DFT results

[HSE06-D3//r2SCAN+rVV10] CoCp(CO)2 adsorbed on bare AlN(10-10), adsorbed without dissociation, 1.08/nm² (remark: not checked against measurements): adsorption energy (negative if bound) = -3.67 eV
[LAK on r2SCAN geometries] amorphous InGaZnO4 of low density (5.53 g/cm³), O atom (bonded to 2 Ga and 1 Zn at 1.79 to 2.07 Å), defect-free, quenched sample 5 (remark: such values missed their lab check; a learned potential made the glass): ¹⁷O quadrupolar coupling constant C_Q = 4.91 MHz
[r2SCAN] interstitial O in amorphous In-Ga-Zn oxide (In:Ga:Zn = 3:1:2), at a site where it rests at charge 0 as a peroxide ion, with O bonded to Ga at 1.92 Å, Zn at 1.98 Å, and O bonded to Ga at 2.02 Å, Ga at 2.09 Å, Fermi level at the conduction band minimum, against ½O2 (remark: a learned potential made the glass; not checked against measurements, and a related check on crystals missed; a single hole may be bound too weakly; one site in one model): formation energy in charge state -1 = 0.60 eV
[ωB97M-V//ωB97X-D3(BJ)] the gas-phase dissociative electron attachment e⁻ + Ru(OH)4 → Ru(OH)3⁻ + OH (remark: not checked against measurements; a ground state's spin is unsure): thermochemical reaction threshold ΔE(0 K) = 1.43 eV
[PBEsol + Boltzmann transport with a constant mean free path] YRu2Ge2 [I4/mmm], r2SCAN-optimized geometry (remark: the same calculation in r2SCAN missed its lab check): apparent carrier concentration from the magnitude of the mean Hall coefficient at 295 K = 3.81 ×10²² cm⁻³, Hall mobility per nanometre of carrier mean free path (T = 295 K) = 1.17 cm2/V·s
[TASK on r2SCAN geometries] Al-doped ZnO (P63mc, 2.08% of Zn sites substituted, 8.8×10²⁰ cm⁻³), periodic neutral impurities, r2SCAN lattice of the undoped host, spin-orbit coupling neglected (remark: not checked against measurements): number of delocalised electrons contributed per dopant = 1
[RPBE] pseudomorphic Ni film on Al(110) (remark: the same calculation in r2SCAN+rVV10 missed its lab check on wetting; includes a change of the substrate itself; a form with a torn or sheared substrate is lower): formation energy per atom of monolayer 1 relative to the unstrained bulk metal (negative = wetting) = -0.58 eV, ΔE_f (ML 2) per atom vs. unstrained bulk metal = 0.62 eV, Δγ for the first monolayer, bulk-metal reference = -0.80 J/m^2, per-atom atomization energy of the first adsorbed monolayer, to free atoms and the bare substrate = 4.72 eV, energy of the substrate-capped first monolayer relative to the uncapped overlayer, per film atom = -0.05 eV
[rev-vdW-DF2 with HSE06 band edges] CuAu-ordered GaAlAs2, Ir(Al), ordered alloy, elemental reference states for all atomic chemical potentials (remark: a lower state may be missing; not checked against measurements): defect formation energy with E_F halfway between the VBM and CBM = 2.78 eV, lowest-formation-energy charge state at midgap = 0.00 e
[RPBE//rev-vdW-DF2] the reaction N(CH3)2* + NH3* → HN(CH3)2* + NH2* on N-terminated ε-TaN(10-11): activation energy relative to the separately adsorbed reactants = 1.18 eV
[transition-state theory on r2SCAN+rVV10] pristine (100) surface of TiN, reaction EtOH → C2H5O* + H* (by C-H scission, on the surface's metal atoms; EtOH = ethanol), A = 1.16 nm², P = 10 Pa (remark: this method missed its lab check on sticking probabilities; assumes that the H is carried off; with estimated vibrations): base-10 logarithm of the per-site net rate in s⁻¹ at 150 °C, assuming no competing reactions = -9.2, base-10 logarithm of the per-site net rate in s⁻¹ at 250 °C, assuming no competing reactions = -7.4, base-10 logarithm of the per-site net rate in s⁻¹ at 350 °C, assuming no competing reactions = -6.2, base-10 logarithm of the per-site net rate in s⁻¹ at 450 °C, assuming no competing reactions = -5.2
[HSE06 (relaxed in HSE06)] single N2 molecule in an interstitial position in amorphous 1:1 Ga-Zn oxide, site next to a void, relaxing at q = 0 to an N2 molecule with no N–metal bonds, Fermi level at the CBM, referenced to gas-phase N2 (remark: a learned potential made the glass; not checked against measurements; without dispersion; one site in one model): formation energy in charge state 0 = 1.04 eV
[PBEsol] a single Cu adatom on one layer of pseudomorphic Mo on Ta(110) (remark: not checked against measurements; the added element's arrangement is assumed): ΔE_hop, easy direction = 0.308 eV
[r2SCAN+rVV10//rev-vdW-DF2] CF2O adsorbed on Rh(211) (remark: the same calculation in rev-vdW-DF2 missed its lab check; some starts fell apart, so it may be short-lived; the slab's lower magnetic state isn't used): adsorption energy E_ads (negative = bound) = -1.16 eV, formation energy w.r.t. H2O(g) + CH4(g) + HF(g) + H2(g) = 1.84 eV
[HSE06 on r2SCAN+rVV10 geometries] Y-substituted polar orthorhombic ZrO2 with Y on 6.25% of cation sites and 1.56% of the O sites vacant to compensate it, in-plane cell vectors of the polar phase's (111) plane scaled by +2% biaxial strain, own orientation of lowest energy, one special quasi-random Zr30Y2O63 cell (remark: not checked against measurements): ΔE_HOMO relative to the polar Pca2_1 film, aligned at the anions = 0.00 eV, ΔE_CBM vs polar Pca21 film (anion alignment) = 0.00 eV
[r2SCAN-D4/SMD//B3LYP-D4] aqueous cleavage of the In-O bond of In(OH)2(H2O)-OGa(OH)2(H2O) (a cluster model of an oxide of In, Ga, Zn or Sn, such as IGZO or ITO) by H3PO4, plus 3 explicit H2O, etchant conc. 1 M, route beginning with attachment of the incoming group to the metal (remark: this method missed its lab check; the change with temperature is unreliable; the metal has fewer neighbors than in many solids, so may react far more easily than its film; the metal may hold too few waters; ωB97M-V's barriers on metals are below measured ones; forms with a further bridge, which can be much lower, were left out): log10(k_Eyring/s⁻¹) per bond at 80 °C with 1 mol/L etchant = 6.5, log10(k_Eyring/s⁻¹) per bond at 160 °C with 1 mol/L etchant = 7.7
[scalar-relativistic LDA] free pair of neutral carbon and tin atoms, lowest state found, E(AB) − E(A) − E(B) (remark: not checked against measurements): interatomic potential at 0.45 Å = 857.1 eV, interatomic potential at 0.5 Å = 638.5 eV, interatomic potential at 0.6 Å = 357.8 eV, interatomic potential at 0.7 Å = 206.1 eV, interatomic potential at 0.8 Å = 123.0 eV, interatomic potential at 0.9 Å = 75.36 eV
[r2SCAN] 4H-carborundum, P(C)–F(C) complex, 4H polytype, charge +1, C1 symmetry, atom: the defect's F, with 1 Si as neighbours: Einstein frequency along the stiffest axis (all other atoms fixed) = 606 cm⁻¹, Einstein wavenumber along the intermediate principal axis (all other atoms fixed) = 233 cm⁻¹, lowest principal Einstein frequency of the atom with the rest of the lattice held fixed = 211 cm⁻¹
[HSE06 on r2SCAN+rVV10 geometries] Mg-doped anatase TiO2 with 1 Mg substituting for Ti and 1 oxygen vacancy per 16 formula units, lowest in energy of the arrangements tried, cell shape and volume relaxed (remark: the same calculation in r2SCAN+rVV10 missed its lab check; these methods wrongly put other TiO2 phases below rutile): E − E_rutile = -77.2 meV per formula unit
[r2SCAN+rVV10] polar orthorhombic (Pca21) HfO2, clamped to the polar phase's (111) plane at 0% biaxial strain, in its own lowest orientation: Hf effective coordination number = 6.8, average bond distance of Hf to its bonded neighbors = 2.132 angstrom, O effective coordination number = 3.4, average bond distance of O to its bonded neighbors = 2.131 angstrom
[RPBE on rescaled rev-vdW-DF2 geometries] interstitial O atom in the subsurface layers of the Co/Si-terminated CoSi(100) slab, energetically most favourable site 2.15–4.3 Å into the slab, at 1.3 O atoms per square nanometre (remark: the same calculation in rev-vdW-DF2 missed its lab check on pure metals): ΔE vs. O(ads) = 3.55 eV
[rev-vdW-DF2//r2SCAN+rVV10] Si(100)-(2×1), with one OH and one H on each dimer, and every OH on the same side of the row, reaction OH* + aniline → NHPh* + H2O, 1.18 nm² cell (remark: r2SCAN+rVV10 missed its lab check on barriers): activation barrier from the adsorbed state = 1.48 eV, transition-state level, with the zero of energy at the separated reactants = 0.72 eV
[RPBE//r2SCAN+rVV10] bare Mo(110) surface, reaction OctPO3H2 → C8H18O3P* + H* (by O-H scission; OctPO3H2 = octylphosphonic acid), A = 1.54 nm² per cell (remark: not checked against measurements): reaction energy to the adsorbed products relative to the separated reactants (annealed surface) = -1.65 eV
[RPBE + dilute-defect thermodynamics] Al3Hf [I4/mmm], Hf(Al), TiAl3 prototype (D022), site multiplicity 2, site point group 4/mmm (remark: not checked against measurements): effective defect formation energy E_f,eff from the local Arrhenius slope of concentration at 300 °C, stoichiometric compound = 0.98 eV, E_f^eff (300 °C, 0.2 at.% excess Al) = 2.93 eV, E_f^eff (300 °C, 0.2 at.% excess Hf) = 0.00 eV
[r2SCAN + Boltzmann transport with a constant mean free path] Ti2InC [P63/mmc], r2SCAN-optimized geometry (remark: this method missed its lab check; the mean Hall coefficient's sign depends on the scattering that is assumed; the bands' parts of the mean Hall coefficient nearly cancel, so unequal scattering could change even its sign; so anisotropic that a polycrystal's value can lie far from the mean): ordinary R_H at 295 K (H ∥ a, low-field limit, negative if electron-like) = -1.42 ×10⁻¹⁰ m³/C, weak-field ordinary Hall constant at 295 K for a c-axis field (positive if hole-like) = 3.30 ×10⁻¹⁰ m³/C, direction-averaged ordinary low-field Hall coefficient R_H at 295 K (negative for electrons) = 0.156 ×10⁻¹⁰ m³/C